(001) monoclinic RuCoSr3O6 surface (space group C2/c), terminated by Sr over O and, on the other side, terminated by O over SrCo, pattern: 2 of 2 that end so by r²SCAN+U → mean specific surface energy 1.20 J/m², offset of occupied surface levels above the VB edge 0.17 eV, average of the principal surface stresses (mean of both faces, tension positive) -0.1 N/m
NaLiCO3 (space group P1), (010) surface, ending in Na over Na and O and, on the other side, ending in Li over Li and O by r²SCAN → mean specific surface energy 0.59 J/m², offset of occupied surface levels above the VB edge 0.46 eV, average of the principal surface stresses (mean of both faces, tension positive) 0.5 N/m
(11-20) hexagonal Zn3NiY3Ge2 surface (space group P-62m), terminated by 2 Zn over NiGe2 and, on the other side, terminated by Zn over 2 Y by r²SCAN → mean specific surface energy 1.29 J/m², average of the principal surface stresses (mean of both faces, tension positive) 0.9 N/m
BaHg (space group Pm-3m), (111) surface, ending in Hg over Ba and, on the other side, ending in Ba over Hg by r²SCAN → mean specific surface energy 0.52 J/m², average of the principal surface stresses (mean of both faces, tension positive) 0.5 N/m
Ti3B4 (space group Immm), (101) surface, ending in Ti over B and B and, on the other side, ending in B over Ti and B by r²SCAN → mean specific surface energy 3.94 J/m², average of the principal surface stresses (mean of both faces, tension positive) 3.3 N/m
(001) monoclinic Sc5SbSe5 surface (space group C2/m), terminated by Se over Sc and Se and, on the other side, terminated by Sc over Se by r²SCAN → mean specific surface energy 0.79 J/m², average of the principal surface stresses (mean of both faces, tension positive) 0.3 N/m
(011) orthorhombic CuDy2Ge6 surface (space group Amm2), terminated by Ge over Ge and Cu and, on the other side, terminated by Ge over Dy, Ge and Ge by r²SCAN → mean specific surface energy 0.89 J/m², average of the principal surface stresses (mean of both faces, tension positive) 1.2 N/m
(110) cubic Y2O3 surface (space group Ia-3), terminated by YO2 over O, 2 Y, O, YO2 and YO3 and, on the other side, terminated by YO3 over 2 Y, 3 O, Y, YO2, O, 2 Y, O, YO2, Y, 3 O, 2 Y, YO3 and YO2 by r²SCAN → mean specific surface energy 1.35 J/m², offset of occupied surface levels above the VB edge 0.39 eV, lowest empty surface level below the bottom of the conduction band 0.77 eV, average of the principal surface stresses (mean of both faces, tension positive) 0.3 N/m [measured: Y2O3 (cubic, Ia-3): mean surface energy 1.66 J/m² (surface enthalpy)]
(010) orthorhombic Mn5Ge2 surface (space group Ibam), terminated by Mn over Mn and Ge and, on the other side, terminated by Mn over Ge by r²SCAN → mean specific surface energy 1.37 J/m², average of the principal surface stresses (mean of both faces, tension positive) 0.5 N/m
(010) triclinic Sb17S27 surface (space group P1), terminated by Sb (out of Sb3S3) over 3 S (out of 4 S) and Sb and, on the other side, terminated by S (out of 4 S) over Sb2S3 (out of Sb3S3) and Sb by r²SCAN+rVV10 → mean specific surface energy 0.32 J/m², average of the principal surface stresses (mean of both faces, tension positive) -0.1 N/m
(110) monoclinic InAgTeS surface (space group Cc), terminated by Ag over Te and, on the other side, terminated by Te over In by r²SCAN+rVV10 → mean specific surface energy 0.44 J/m², average of the principal surface stresses (mean of both faces, tension positive) 0.5 N/m
Bi2Ir2O7 (space group Fd-3m), (111) surface, ending in 3 O over BiIr3 and, on the other side, ending in 3 O over O by r²SCAN → mean specific surface energy 1.16 J/m², average of the principal surface stresses (mean of both faces, tension positive) 2.1 N/m
(111) Co16Ta6Si7 G phase surface, terminated by 3 Ta over 3 Co and, on the other side, terminated by 3 Co over Co2Si4 by r²SCAN → mean specific surface energy 2.85 J/m², average of the principal surface stresses (mean of both faces, tension positive) 1.3 N/m
(100) tetragonal Ti7ZrBa8O24 surface (space group I4mm), terminated by ZrTi7O16 over Ba8O8 and, on the other side, terminated by Ba8O8 over ZrTi7O16 by r²SCAN → mean specific surface energy 1.12 J/m², offset of occupied surface levels above the VB edge 0.85 eV, average of the principal surface stresses (mean of both faces, tension positive) 1.9 N/m
SrAu2O4 (space group I41/a), (121) surface, ending in Au over O and, on the other side, ending in O over O and Sr by r²SCAN → mean specific surface energy 1.33 J/m², average of the principal surface stresses (mean of both faces, tension positive) 0.8 N/m
ErFe2Si2 (space group I4/mmm), (101) surface, ending in Er over Fe and, on the other side, ending in Fe over Si by r²SCAN → mean specific surface energy 2.03 J/m², average of the principal surface stresses (mean of both faces, tension positive) -0.2 N/m
(001) tetragonal SnGaPdIrSr surface (space group P4/nmm), terminated by Sr over Ir and, on the other side, terminated by Sn over 2 Pd by r²SCAN → mean specific surface energy 1.01 J/m², average of the principal surface stresses (mean of both faces, tension positive) 1.3 N/m
(101) orthorhombic Ni2MgCa2 surface (space group Immm), terminated by Mg over Ca and, on the other side, terminated by Ca over 2 Ni by r²SCAN → mean specific surface energy 1.04 J/m², average of the principal surface stresses (mean of both faces, tension positive) 1.3 N/m
(11-20) hexagonal Zn3Ni2Sc3 surface (space group P-62m), terminated by Zn over 2 Sc and, on the other side, terminated by 2 Zn over 2 Ni by r²SCAN → mean specific surface energy 1.60 J/m², average of the principal surface stresses (mean of both faces, tension positive) 1.0 N/m
Ti11Se4 (space group C2/m), (20-1) surface, ending in TiSe over TiSe and Ti and, on the other side, ending in Ti over Se by r²SCAN → mean specific surface energy 1.37 J/m², average of the principal surface stresses (mean of both faces, tension positive) 0.6 N/m
(110) monoclinic CoNdC2 surface (space group Cc), terminated by Nd over Co and, on the other side, terminated by Nd over C by r²SCAN → mean specific surface energy 1.87 J/m², average of the principal surface stresses (mean of both faces, tension positive) 0.9 N/m
(001) monoclinic V2Ta2SrO11 surface (space group Cm), terminated by half a layer of SrO2 over V and 2 O and, on the other side, terminated by half a layer of SrO2 over V by r²SCAN → mean specific surface energy 0.56 J/m², average of the principal surface stresses (mean of both faces, tension positive) 0.2 N/m
(101) tetragonal PtCrTi2 surface (space group P4/mmm), terminated by Ti over Pt and, on the other side, terminated by Cr over Ti by r²SCAN → mean specific surface energy 2.16 J/m², average of the principal surface stresses (mean of both faces, tension positive) 1.4 N/m
MoZn6 (space group Fm-3m), (110) surface, ending in 4 Zn over MoZn2 and, on the other side, ending in MoZn2 over 4 Zn by r²SCAN → mean specific surface energy 1.58 J/m², average of the principal surface stresses (mean of both faces, tension positive) 0.5 N/m
Ba3Pt2O7 (space group Cc), (130) surface, ending in Ba (out of Ba6O) over Ba and, on the other side, ending in Ba5O (out of Ba6O) over 4 O by r²SCAN → mean specific surface energy 0.72 J/m², average of the principal surface stresses (mean of both faces, tension positive) 0.8 N/m
(110) orthorhombic In3Hf2Mg surface (space group Cmmm), terminated by In over Hf and, on the other side, terminated by In over In and Hf by r²SCAN → mean specific surface energy 1.44 J/m², average of the principal surface stresses (mean of both faces, tension positive) 1.4 N/m
(110) orthorhombic LaSi2P6 surface (space group Cmc2_1), terminated by 2 P over LaSiP and, on the other side, terminated by P over 2 P by r²SCAN → mean specific surface energy 0.93 J/m², average of the principal surface stresses (mean of both faces, tension positive) 0.8 N/m
(100) orthorhombic PtYSi surface (space group Pnma), terminated by Si over Pt and, on the other side, terminated by 2 Y over Si by r²SCAN → mean specific surface energy 1.73 J/m², average of the principal surface stresses (mean of both faces, tension positive) 1.6 N/m
(011) orthorhombic CdGeAsP surface (space group I2_12_12_1), terminated by half a layer of As over Cd by r²SCAN → mean specific surface energy 0.70 J/m², lowest empty surface level below the bottom of the conduction band 0.30 eV, average of the principal surface stresses (mean of both faces, tension positive) 2.1 N/m
(100) tetragonal Ga6AgSr surface (space group P4/mmm), terminated by SrAgGa2 over 4 Ga and, on the other side, terminated by 4 Ga over SrAgGa2 by r²SCAN → mean specific surface energy 0.76 J/m², average of the principal surface stresses (mean of both faces, tension positive) 1.8 N/m
tetrataenite (NiFe), (100) face, terminated by Fe over Ni and, on the other side, terminated by Ni over Fe by r²SCAN → mean specific surface energy 2.57 J/m², average of the principal surface stresses (mean of both faces, tension positive) 1.0 N/m
(0001) hexagonal TiHfAs2 surface (space group P6_3mc), terminated by half a layer of Ti over As by r²SCAN → mean specific surface energy 2.03 J/m², average of the principal surface stresses (mean of both faces, tension positive) -0.6 N/m